* iron aluminum boride (FeAl2B6) in No. 166: PBE lattice constant a 5.159 Å, lattice constant c 9.609 Å
* PtAl intermetallic in No. 123: PBE lattice constant a 3.224 Å, lattice constant c 2.840 Å, density 12.49 g/cm³, mean distance to the nearest neighbour 2.686 Å, shortest distance between two atoms 2.686 Å; vs experimental value: PtAl (P213): density 12.8 g/cm³ (X-ray)
* strontium titanium niobium oxide (Sr2TiNbO6) in No. 87, substitutional sodium impurity at the strontium site, site fraction 1/6: PBEsol lattice constant a 5.560 Å, lattice constant c 7.918 Å, mean distance from the doped site to its 12 nearest neighbours 2.808 Å, change in volume per atom -1.009 %
* AsB, nanosheet: PBE lattice constant a 3.390 Å, height between the outermost atoms 0.000 Å
* NbFeCo3Cu3 intermetallic in No. 115: PBEsol lattice constant a 3.585 Å, lattice constant c 7.218 Å
* NbWCN in Pmm2: PBE lattice constant a 2.863 Å, lattice constant b 2.945 Å, lattice constant c 5.118 Å
* BN2Sb in No. 164, substitutional sulfur impurity at the nitrogen site (next to 3 B), site fraction 1/16: rev-vdW-DF2 lattice constant a 2.927 Å, lattice constant c 15.26 Å, mean distance from the doped site to its 3 nearest neighbours 1.973 Å, change in volume per atom 0.643 %
* ordered Hf0.6Ti0.4N in No. 12, substitutional oxygen impurity at the nitrogen site (site 1 of 3), site fraction 1/15: PBE lattice constant a 10.42 Å, lattice constant b 3.153 Å, lattice constant c 7.701 Å, mean distance from the doped site to its 6 nearest neighbours 2.308 Å, change in volume per atom 0.205 %
* AuCdSn2 in P-3m1: PBEsol lattice constant a 4.488 Å, lattice constant c 5.603 Å
* CuLi5O2S in No. 123, substitutional chlorine impurity at the sulfur site, site fraction 1/4: PBE lattice constant a 3.876 Å, lattice constant c 7.605 Å, mean distance from the doped site to its 12 nearest neighbours 2.771 Å, change in volume per atom 0.182 %
* yttrium scandium indium nitride (YSc3In3N7) in No. 160, substitutional oxygen impurity at the nitrogen site (site 7 of 7), 4.76% O-doped: PBEsol lattice constant a 3.268 Å, lattice constant c 55.41 Å, mean distance from the doped site to its 6 nearest neighbours 2.385 Å, change in volume per atom -0.096 %
* rhombohedral Bi2Se3, substitutional phosphorus impurity at the selenium site (3-fold site), 4.76% P-doped: PBE+D3(BJ) lattice constant a 4.126 Å, lattice constant c 28.36 Å, mean distance from the doped site to its 3 nearest neighbours 2.728 Å, change in volume per atom -1.083 %
* TiTaCo6 intermetallic in No. 123: PBEsol lattice constant a 3.567 Å, lattice constant c 7.124 Å, density 10.67 g/cm³, mean distance to the nearest neighbour 2.505 Å, mean distance from Ti to its 12 nearest neighbours 2.507 Å
* NiSi2 in Fm-3m, Co substituting for Ni, 6.25% Co: PBEsol lattice constant a 5.381 Å, mean distance from the doped site to its 8 nearest neighbours 2.308 Å, change in volume per atom -0.532 %
* CSi in No. 166: PBE lattice constant a 3.097 Å, lattice constant c 16.02 Å
* Ge2SeSnTe2 in No. 156: PBE lattice constant a 4.230 Å, lattice constant c 10.94 Å
* gallium arsenide (GaAs) in No. 36, substitutional tin impurity at the gallium site, +1% (10-10) epitaxial strain, dopant fraction 1/16: PBEsol lattice constant a 4.028 Å, lattice constant b 6.948 Å, lattice constant c 6.640 Å, mean distance from the doped site to its 4 nearest neighbours 2.638 Å, change in volume per atom 1.157 %
* ordered HfSe1.5Te0.5 in No. 11: PBE+D3(BJ) lattice constant a 6.487 Å, lattice constant b 3.758 Å, lattice constant c 12.55 Å
* potassium bismuth fluoride (KBiF6) in No. 132: PBEsol lattice constant a 5.390 Å, lattice constant c 9.831 Å, density 4.211 g/cm³, mean distance to the nearest neighbour 2.085 Å, mean distance from Bi to its 6 nearest neighbours 2.013 Å
* O3SiZn in No. 44, substitutional nitrogen impurity at the oxygen site (site 3 of 4), site fraction 1/30: r2SCAN lattice constant a 2.735 Å, lattice constant b 10.90 Å, lattice constant c 5.863 Å, mean distance from the doped site to its 4 nearest neighbours 1.962 Å, change in volume per atom 0.392 %
* Sn3PbSe4 in Pm-3m, In substituting for Sn, 1 in 12: PBEsol lattice constant a 5.987 Å, mean distance from the doped site to its 6 nearest neighbours 3.002 Å, change in volume per atom -0.357 %
* cesium osmium oxide (CsOs2O6) in No. 141: PBEsol lattice constant a 7.194 Å, lattice constant c 10.17 Å
* hafnium niobium tin sulfide (HfNbSnS6) in No. 156, substitutional selenium impurity at the sulfur site (site 5 of 6), site fraction 1/24: PBE+D3(BJ) lattice constant a 3.543 Å, lattice constant c 17.33 Å, mean distance from the doped site to its 3 nearest neighbours 2.641 Å, change in volume per atom 0.562 %
* GeSi5W3 in No. 8, substitutional gallium impurity at the silicon site (site 5 of 5), site fraction 1/15: PBEsol lattice constant a 8.550 Å, lattice constant b 3.221 Å, lattice constant c 9.675 Å, mean distance from the doped site to its 10 nearest neighbours 2.651 Å, change in volume per atom 0.583 %
* TiNbAl6 intermetallic in No. 123, substitutional cadmium impurity at the aluminum site (next to 8 Al and 4 Nb), site fraction 1/24: r2SCAN lattice constant a 3.845 Å, lattice constant c 8.607 Å, mean distance from the doped site to its 12 nearest neighbours 2.871 Å, change in volume per atom 1.460 %
* LiZnP in F-43m, Mg substituting for Li, 1 in 16: r2SCAN lattice constant a 5.725 Å, mean distance from the doped site to its 4 nearest neighbours 2.500 Å, change in volume per atom 1.129 %
* CO4Si in No. 20, substitutional aluminum impurity at the carbon site, site fraction 1/4: PBEsol lattice constant a 6.572 Å, lattice constant b 6.513 Å, lattice constant c 6.404 Å, mean distance from the doped site to its 4 nearest neighbours 1.735 Å, change in volume per atom 12.42 %
* TiMoCN in P3m1, F substituting for C (site 2 of 2), 1 in 8: r2SCAN lattice constant a 2.931 Å, lattice constant c 11.09 Å, mean distance from the doped site to its 6 nearest neighbours 2.322 Å, change in volume per atom 0.893 %
* fcc Ni, zinc at a substitutional site, site fraction 1/27: PBEsol lattice constant a 3.470 Å, mean distance from the doped site to its 12 nearest neighbours 2.467 Å, change in volume per atom 0.712 %
* YPtGa3 intermetallic in No. 119: PBEsol lattice constant a 4.047 Å, lattice constant c 10.84 Å, density 9.224 g/cm³, mean distance to the nearest neighbour 2.588 Å, shortest distance between two atoms 2.391 Å
* As2Cl2VZr in No. 6: PBE+D3(BJ) lattice constant a 6.019 Å, lattice constant b 3.449 Å, lattice constant c 6.037 Å, density 4.809 g/cm³, mean distance to the nearest neighbour 2.496 Å, β of the conventional cell 90.79 °
* stannite-type Cu2GeSe4Zn, substitutional lead impurity at the copper site, 25% Pb-doped: r2SCAN lattice constant a 5.771 Å, lattice constant c 11.61 Å, mean distance from the doped site to its 4 nearest neighbours 2.874 Å, change in volume per atom 10.89 %